MACE-MPA-0 (machine-learned potential) predicts that Sc4BiSe3 (No. 47) has a heat of formation of -1.33 eV/atom. rev-vdW-DF2 gives ZrSnPtS6 (P3m1) (+1% biaxial strain in the (0001) plane) a hole effective mass mh* harmonically averaged over directions of 1.391 mₑ, an E_strain of 2.073 meV per atom and a mean in-plane stress (negative in compression) of 1.642 GPa.